HSE06 hybrid DFT gives a neutral missing Si atom (site 3 of 5) in SnSi3 (space group P-4m2) (24-atom cell) a calculated E_gap (HOMO-LUMO) of 0.000 eV and a maximum atom-resolved spin moment of 0.000 Bohr magnetons.
LC-ωPBE predicts that a Cd-for-Si substitution in akimotoite (magnesium metasilicate) (1 in 8) has a calculated E_gap (HOMO-LUMO) of 6.488 eV, a net μ_spin per cell of 2 Bohr magnetons and a maximum atom-resolved spin moment of 0.356 Bohr magnetons.
DSH gives a neutral H interstitial defect in Al2NP (space group Pmn21) (32-atom cell) a calculated E_gap (HOMO-LUMO) of 0.000 eV.
CAM-B3LYP gives P substituting for O (site 2 of 2) in Y3ScO6 (space group R-3) (1 in 24) a calculated E_gap (HOMO-LUMO) of 4.565 eV, a net μ_spin per cell of 1 Bohr magnetons and a maximum atom-resolved spin moment of 0.534 Bohr magnetons.
rVV10 predicts that Cl substituting for Se (site 4 of 5) in Ga7AlTe3Se5 (space group P3m1) (6.67% Cl) has a calculated E_gap (HOMO-LUMO) of 0.000 eV.
PBEsol+U predicts that VCaF5 (space group C2/c) has a calculated E_gap (HOMO-LUMO) of 1.944 eV.
PBEsol+D3 gives AlGa7Sb8 (space group Cm) a calculated E_gap (HOMO-LUMO) of 0.128 eV.
r2SCAN meta-GGA gives a Hf-for-Co substitution in B20 cobalt monosilicide (space group P213) (12.5% Hf) a calculated E_gap (HOMO-LUMO) of 0.000 eV.
TM predicts that a neutral missing Sn atom in Sn2Ge3Si3 (space group Amm2) (32-atom cell) has a calculated E_gap (HOMO-LUMO) of 0.000 eV.
HSE06 hybrid DFT gives a neutral missing Ba atom in ZnCaBaSe3 (space group Cmcm) (36-atom cell) a calculated E_gap (HOMO-LUMO) of 0.000 eV.
r2SCAN meta-GGA gives a Sn-for-Ga substitution (site 2 of 3) in AlGa3In4Sb8 (space group Cm) (1 in 6) a calculated E_gap (HOMO-LUMO) of 0.000 eV.
HSE06 hybrid DFT predicts that an Al-for-Ge substitution (site 7 of 11) in Sn2Ge11Si3 (space group Pm) (1 in 22) has a calculated E_gap (HOMO-LUMO) of 0.000 eV.
revTPSS predicts that a neutral missing Al atom (site 2 of 3) in Al5InP6 (space group C222) (24-atom cell) has a calculated E_gap (HOMO-LUMO) of 0.000 eV.
HSE06 hybrid DFT gives a neutral missing Ga atom (site 4 of 4) in Ga4In2PAs5 (space group P3m1) (36-atom cell) a calculated E_gap (HOMO-LUMO) of 0.000 eV.
HSE06 hybrid DFT gives a neutral Nb-on-As antisite (next to 6 Nb) in Nb7TaAs3P5 (space group C2) (32-atom cell) a calculated E_gap (HOMO-LUMO) of 0.034 eV.
HISS gives a neutral Ne interstitial in Cs2V5O13 (space group I4mm) (40-atom cell) a calculated E_gap (HOMO-LUMO) of 3.303 eV, a net μ_spin per cell of 2 Bohr magnetons and a maximum atom-resolved spin moment of 0.748 Bohr magnetons.